Calculated properties

PBE0 run on monoclinic hafnia, copper interstitial adjacent to nitrogen at the oxygen position (remark: the host may rearrange around N_O–Cu_i(-2)) finished: transition level ε(0/2-) measured from the VBM = 5.61 eV
r²SCAN+rVV10 run on SnTe2 (space group Pbca), (010) surface, ending in Te over Sn finished: directionally averaged tensile surface stress = 0.6 N/m
r²SCAN+rVV10 with HSE06 band edges run on triclinic C11H16Cl3N5Pd (space group P-1), carbon monovacancy, site 2i at 0.05 0.22 0.07, in equilibrium with the phases into which the crystal would decompose (remark: further charges may be stable) finished: formation energy for EF in the middle of the band gap = 1.68 eV
HSE06 run on monoclinic Bi14O36Se5 (space group C2), hydrogen interstitial finished: transition level ε(+/-) measured from the VBM = 2.24 eV, transition level ε(+/-) measured down from the CBM = 1.61 eV
HSE06 run on tetragonal Ag2GeHgTe4(110) surface (space group I-4), terminated by AgGeTe2 over Te, from the bulk band edges finished: E_vac − E_VBM = 5.01 eV
r²SCAN with HSE06 band edges run on tetragonal As4Be2SiSn (space group I-4), antimony at the tin position, in the growth that favours it most finished: formation energy for EF in the middle of the band gap = 0.72 eV
r²SCAN+rVV10 with HSE06 band edges run on wurtzite magnesium telluride, scandium at the magnesium position finished: zero-phonon line for hole capture in charge state 0 = 2.45 eV, reorganization energy for hole capture by the q = 0 defect = 0.30 eV, mean energy of the phonons coupled to hole capture by a centre of charge 0 = 25 meV, lower-bound estimate of the Huang–Rhys parameter S for hole trapping in charge state 0 = 12.2, classical hole capture barrier from the configuration coordinate diagram (initial charge 0) = 3.87 eV, emission peak energy for radiative hole capture in charge state 0 = 2.15 eV
r²SCAN with HSE06 band edges run on Ca2BiVO6 (space group Cmc21), F on O's site, site 8b at 0.15 0.5 0.75, in the growth that favours it most (remark: further charges may be stable) finished: formation energy (charge +1, Fermi level at VBM) = -1.56 eV, formation energy (charge 0, Fermi level at VBM) = 1.41 eV
r²SCAN+U run on orthorhombic F2La2NiO3(110) surface (space group Cccm), terminated by half a layer of Ni over F, from the bulk band edges finished: E_vac − E_VBM = 4.63 eV
r²SCAN run on orthorhombic Ga6Hf3Mn2(010) surface (space group Pmmn), terminated by Ga over Hf finished: E_vac − EF = 4.40 eV
HSE06 run on trigonal BiO6Ru2(0001) surface (space group P-31m), terminated by half a layer of Bi over 3 O, from the bulk band edges finished: E_vac − E_VBM = 4.42 eV
r²SCAN run on tetragonal Ag2NiO2Se2Sr2(103) surface (space group I4/mmm), terminated by SrAg over Se and, on the other side, terminated by NiO over SrAg finished: mean specific surface energy = 0.73 J/m², occupied surface-state level above the bulk VBM = 0.21 eV, mean direction-averaged surface stress (tensile positive) = 0.5 N/m
r²SCAN+rVV10 with HSE06 band edges run on rhombohedral ordered Ga0.5Al0.5Sb (space group R3m), vanadium at the gallium position finished: zero-phonon line for hole capture in charge state -1 = 0.83 eV, reorganization energy for hole capture by the q = -1 defect = 0.11 eV, mean energy of the phonons coupled to hole capture by a centre of charge -1 = 19 meV, lower-bound estimate of the Huang–Rhys parameter S for hole trapping in charge state -1 = 6.0, classical hole capture barrier from the configuration coordinate diagram (initial charge -1) = 1.15 eV, emission peak energy for radiative hole capture in charge state -1 = 0.72 eV
r²SCAN with HSE06 band edges run on monoclinic digallium triselenide, hydrogen interstitial, in the growth that favours it most finished: formation energy for EF in the middle of the band gap = 1.23 eV
HSE06 run on cubic Be3Se4Zn(100) surface (space group P-43m), terminated by half a layer of Be over 2 Se, from the bulk band edges finished: electron affinity (EA) = 2.55 eV
r²SCAN+rVV10 run on rhombohedral In3Te4 (space group R-3m) finished: minimum indium–tellurium bond distance d_min = 2.87 Å
HSE06 run on triclinic P2PtSi3(20-3) surface (space group P1), terminated by 0.5 Si (out of PtSi2P) over SiP, from the bulk band edges finished: E_vac − E_VBM = 5.28 eV
r²SCAN+rVV10 run on trigonal molybdenum sulfide selenide (MoSeS) (space group P-3m1), (0001) surface, terminated by Se over Mo finished: outward relaxation of surface Se atoms relative to the slab center = 0.00 Å
r²SCAN run on trigonal discandium carbide (Sc2C) (space group P-3m1), (01-13) surface, terminated by half a layer of Sc over half a layer of C, half a layer of Sc and Sc finished: directionally averaged tensile surface stress = 1.0 N/m
r²SCAN run on Rb2Cu(H2P2O7)2·2H2O (space group P-1), (010) surface, ending in half a plane of O over H finished: outward relaxation of surface O atoms relative to the slab center = -0.28 Å
HSE06 run on bodieite (Bi2O10STe2), tellurium monovacancy (remark: further charges may be stable) finished: transition level ε(2+/+) measured from the VBM = 0.98 eV, transition level ε(2+/+) measured down from the CBM = 3.96 eV, transition level ε(+/0) measured from the VBM = 1.59 eV, transition level ε(+/0) measured down from the CBM = 3.35 eV, transition level ε(0/4-) measured from the VBM = 2.33 eV, transition level ε(0/4-) measured down from the CBM = 2.61 eV
HSE06 run on rutile germania (space group P4_2/mnm), silicon at the germanium position adjacent to aluminum at the germanium position finished: pair binding energy (positive = bound) for p-type limit, EF = Ev = 0.17 eV, pair binding energy (positive = bound) for EF = Ev + Eg/2 = 0.00 eV, pair binding energy (positive = bound) for n-type limit, EF = Ec = 0.00 eV, pair binding energy (positive = bound) for neutral defects = 0.17 eV
r²SCAN with HSE06 band edges run on tetragonal BaF6Sr2 (space group I4/mmm), sulfur at the fluorine position, site 4d at 0 0.5 0.25 (remark: further charges may be stable) finished: no. of unpaired electrons for defect charge +3 = 0.00, no. of unpaired electrons for defect charge +2 = 1, no. of unpaired electrons for defect charge +1 = 0.00, no. of unpaired electrons for defect charge 0 = 1, no. of unpaired electrons for defect charge -1 = 0.00
r²SCAN run on corundum (aluminum oxide), gallium at the aluminum position adjacent to calcium at the aluminum position finished: lowest calculated energy vs. the NN pair (charge -1, separation 3.85 Å) = -0.01 eV
r²SCAN run on marcasite ruthenium diphosphide, self-trapped hole polaron (remark: no self-trapped carrier was found) finished: E_trap = 0.00 eV
r²SCAN run on triclinic Bi2La4O9(100) surface (space group P1), terminated by O over O and Bi and, on the other side, terminated by O over O and La finished: mean specific surface energy = 0.76 J/m², mean direction-averaged surface stress (tensile positive) = -0.6 N/m
r²SCAN with HSE06 band edges run on orthorhombic BeCd2O3 (space group Cmc2_1), beryllium monovacancy (remark: further charges may be stable) finished: transition level ε(2+/0) measured from the VBM = 0.82 eV, transition level ε(2+/0) measured down from the CBM = 1.33 eV, transition level ε(0/2-) measured from the VBM = 1.58 eV, transition level ε(0/2-) measured down from the CBM = 0.57 eV
r²SCAN+rVV10 with HSE06 band edges run on Hg3Se2Cl2 (space group I213), interstitial H finished: transition level ε(+/-) measured from the VBM = 2.36 eV, transition level ε(+/-) measured down from the CBM = 0.52 eV
r²SCAN+rVV10 run on monoclinic AsSc4Te4 (space group C2/m) finished: minimum scandium–arsenic bond distance d_min = 2.74 Å, minimum scandium–tellurium bond distance d_min = 2.87 Å
r²SCAN run on L12 InMg3(110) surface, terminated by half a layer of Mg over MgIn finished: directionally averaged tensile surface stress = 0.7 N/m
r²SCAN with HSE06 band edges run on tetragonal AgAsMgO4 (space group I-4), oxygen monovacancy, in equilibrium with the phases into which the crystal would decompose (remark: further charges may be stable) finished: formation energy for EF in the middle of the band gap = 2.07 eV
r²SCAN+rVV10 with HSE06 band edges run on hexagonal zinc telluride (space group P6_3mc), zinc monovacancy, in the growth that favours it most finished: formation energy (charge +2, Fermi level at VBM) = 2.64 eV, formation energy (charge 0, Fermi level at VBM) = 2.06 eV, formation energy (charge -1, Fermi level at VBM) = 2.09 eV, formation energy (charge -2, Fermi level at VBM) = 2.47 eV